Computed values

| Formula | Space group | System | Method | Remark | Result |
|---|---|---|---|---|---|
| cubic Cu3Pd | Pm-3m, #221 | slip by 1/6[11-2] on the (111) plane, between atomic planes 2.12 Å apart | PBEsol on r2SCAN geometries | not checked against measurements | unstable stacking fault energy (relaxed only along the normal) 196 mJ/m²; fault energy after the whole slip (relaxed only along the normal) 128 mJ/m² |
| cubic GaN | F-43m, #216 | slip by 1/2[1-10] on the (111) plane, in the shuffle set | LDA on r2SCAN geometries | not checked against measurements | unstable stacking fault energy (relaxed only along the normal) 2474 mJ/m² |
| cubic BN | F-43m, #216 | slip by 1/2[1-10] on the (111) plane, in the shuffle set, with 10×10²⁰ free holes per cm³ | HSE06 on r2SCAN geometries | not checked against measurements | unstable stacking fault energy (relaxed only along the normal) 7486 mJ/m² |
| Os | P63/mmc | slip by 1/3[-12-10] on (10-10) | r2SCAN meta-GGA | not checked against measurements; the true top may lie between two points | unstable stacking fault energy (also relaxed sideways) 1512 mJ/m²; fraction of the slip at the energy's maximum (also relaxed sideways) 0.33 |
| cubic AlIr | Pm-3m, #221 | slip on (110) with slip vector [001], under 3% tensile strain along the plane's normal, counting the work against that constant stress | r2SCAN meta-GGA | not checked against measurements | unstable stacking fault energy (also relaxed sideways) 551 mJ/m²; fraction of the slip at the energy's maximum (also relaxed sideways) 0.74 |
| C | Fd-3m | slip by 1/2[1-10] on (111), in the shuffle set, with 10×10²⁰ free electrons per cm³ | LDA on r2SCAN geometries | not checked against measurements | unstable stacking fault energy (relaxed only along the normal) 8503 mJ/m² |
| cubic SeZn | F-43m, #216 | slip by 1/2[1-10] on the (111) plane, in the shuffle set, under 3% tensile strain along the plane's normal, counting the work against that constant stress | LDA on r2SCAN geometries | not checked against measurements | unstable stacking fault energy (also relaxed sideways) 791 mJ/m² |
| cubic AlAs | F-43m, #216 | slip by 1/2[1-10] on the (111) plane, in the shuffle set, under 3% tensile strain along the plane's normal, counting the work against that constant stress | r2SCAN meta-GGA | not checked against measurements | unstable stacking fault energy (relaxed only along the normal) 1252 mJ/m²; fraction of the slip at the energy's maximum (relaxed only along the normal) 0.5; greatest restoring stress (relaxed only along the normal) 10.34 GPa |
| CuZn | Pm-3m | slip by [001] on (110) | RPBE on r2SCAN geometries | not checked against measurements | unstable stacking fault energy (also relaxed sideways) 339 mJ/m² |
| BeSe | F-43m | slip by 1/2[1-10] on (111), in the glide set | PBEsol on r2SCAN geometries | not checked against measurements | unstable stacking fault energy (also relaxed sideways) 1058 mJ/m² |
| hexagonal CSi | P63mc, #186 | slip by 1/3[2-1-10] on the (0001) plane, 4H polytype, in the shuffle set, under 2% compressive biaxial strain in the plane | r2SCAN meta-GGA | not checked against measurements | unstable stacking fault energy (also relaxed sideways) 3941 mJ/m²; fraction of the slip at the energy's maximum (also relaxed sideways) 0.5 |
| NiGe | Pnma | slip by [010] on (001), between atomic planes 1.00 Å apart, axes b < a < c | r2SCAN meta-GGA | not checked against measurements | unstable stacking fault energy (relaxed only along the normal) 1592 mJ/m²; fraction of the slip at the energy's maximum (relaxed only along the normal) 0.5; greatest restoring stress (relaxed only along the normal) 16.04 GPa |
| hexagonal Hf | P63/mmc, #194 | slip by 1/3[-12-10] on the (10-10) plane, under 3% compressive strain along the plane's normal, counting the work against that constant stress | r2SCAN meta-GGA | not checked against measurements | unstable stacking fault energy (relaxed only along the normal) 507 mJ/m²; fraction of the slip at the energy's maximum (relaxed only along the normal) 0.42; greatest restoring stress (relaxed only along the normal) 6.40 GPa |
| orthorhombic HfSi2 | Cmcm, #63 | slip on (010) with slip vector [10-1], between atomic planes 1.55 Å apart, axes c < a < b | RPBE on r2SCAN geometries | not checked against measurements | unstable stacking fault energy (also relaxed sideways) 1253 mJ/m² |
| cubic Ag | Fm-3m, #225 | slip by 1/6[11-2] on the (111) plane, under 2% compressive biaxial strain in the plane | RPBE on r2SCAN geometries | not checked against measurements | unstable stacking fault energy (relaxed only along the normal) 74.9 mJ/m²; fault energy after the whole slip (relaxed only along the normal) 11.0 mJ/m² |
| cubic GaSb | F-43m, #216 | slip by 1/6[11-2] on the (111) plane, in the glide set, under 3% compressive strain along the plane's normal, counting the work against that constant stress | r2SCAN meta-GGA | not checked against measurements | unstable stacking fault energy (relaxed only along the normal) 1234 mJ/m²; fraction of the slip at the energy's maximum (relaxed only along the normal) 0.5; greatest restoring stress (relaxed only along the normal) 16.33 GPa; fault energy after the whole slip (relaxed only along the normal) 65.3 mJ/m² |
| tetragonal AlTi | P4/mmm, #123 | slip by 1/2[1-10] on the (111) plane, under 3% tensile strain along the plane's normal, counting the work against that constant stress | RPBE on r2SCAN geometries | not checked against measurements | unstable stacking fault energy (relaxed only along the normal) 649 mJ/m² |
| hexagonal GaP | P63mc, #186 | slip by 1/3[-12-10] on the (10-10) plane, between atomic planes 1.11 Å apart, between its closer planes | r2SCAN meta-GGA | not checked against measurements | unstable stacking fault energy (relaxed only along the normal) 2015 mJ/m²; fraction of the slip at the energy's maximum (relaxed only along the normal) 0.5; greatest restoring stress (relaxed only along the normal) 25.24 GPa |
| CdS | F-43m | slip by 1/2[1-10] on (110) | r2SCAN meta-GGA | not checked against measurements | unstable stacking fault energy (also relaxed sideways) 641 mJ/m²; fraction of the slip at the energy's maximum (also relaxed sideways) 0.5 |
| hexagonal AlN | P63mc, #186 | slip by 1/3[1-100] on the (0001) plane, in the glide set | r2SCAN meta-GGA | not checked against measurements | unstable stacking fault energy (relaxed only along the normal) 2485 mJ/m²; fraction of the slip at the energy's maximum (relaxed only along the normal) 0.5; greatest restoring stress (relaxed only along the normal) 43.21 GPa; fault energy after the whole slip (relaxed only along the normal) 208 mJ/m² |
| cubic CTi | Fm-3m, #225 | slip by 1/6[-1-12] on the (111) plane | PBEsol on r2SCAN geometries | not checked against measurements; the energy rises all the way to the end | unstable stacking fault energy (relaxed only along the normal) 2936 mJ/m² |
| cubic NZr | Fm-3m, #225 | slip by 1/2[1-10] on the (110) plane, under 3% compressive strain along the plane's normal, counting the work against that constant stress | RPBE on r2SCAN geometries | not checked against measurements | unstable stacking fault energy (relaxed only along the normal) 1826 mJ/m² |
| hexagonal AsGa | P63mc, #186 | slip by 1/3[-1-123] on the (11-22) plane, between atomic planes 1.28 Å apart | LDA on r2SCAN geometries | not checked against measurements | unstable stacking fault energy (relaxed only along the normal) 1808 mJ/m² |
| CoSi2 | Fm-3m | slip by [100] on (001), between atomic planes 1.33 Å apart | RPBE on r2SCAN geometries | not checked against measurements | unstable stacking fault energy (also relaxed sideways) 1680 mJ/m² |